DFT results

| formula | symmetry | system | functional | result | expt. |
|---|---|---|---|---|---|
| KNaGe₂H₆ | Pm, no. 6 | - | PBEsol | calculated smallest direct gap 2.132 eV | - |
| Rb₂Li₂HfSe₄ | C222, no. 21 | - | HSE06 | calculated band gap 3.52 eV | - |
| Ca₃Al₂As₄ | C2/c, no. 15 | biaxially strained by -2.4% in the (010) plane | r²SCAN | lowest optical phonon at the zone centre (negative if imaginary) 84.43 cm⁻¹ | - |
| alpha-Al₄SiC₄ | - | +2.25% axial strain in the [112̄0] direction | r²SCAN | lattice constant c 21.64 Å; density 2.992 g/cm³; mean distance to the nearest neighbour 1.937 Å; shortest distance from Al to its first shell of neighbours 1.909 Å; mean transverse strain -0.441 % | unstrained Al4SiC4 (hexagonal, P63mc): density 3.03 g/cm³; unstrained Al4SiC4 (8H, P63mc): a = 3.277, c = 21.676 Å (X-ray diffraction) |
| MgPb₂Se₃ | P3̄m1, no. 164 | +2.4% equibiaxial strain in (0001), other strain components zero | PBEsol | hole mass (harmonic mean over directions) 0.177 m_e; energy relative to the unstrained cell 10.86 meV/atom; mean in-plane stress, positive in tension 2.720 GPa | - |
| Zr₆Al₂P | P6̄2m, no. 189 | - | PBEsol | density of states within about 0.2 eV of the Fermi level 1.038 states/eV per atom; shear modulus (Hill average) 57.33 GPa; Young's modulus (Hill average) 148.3 GPa; elastic constant C11 198.8 GPa; elastic constant C12 74.35 GPa; elastic constant C13 90.22 GPa | - |
| YWN₃ | R3c, no. 161 | -2% axial strain in the [112̄0] direction | TASK | calculated band gap 1.93 eV | - |
| Ga2Al3P2As3 | R3m | - | PBEsol | energy of formation -0.42 eV/atom | - |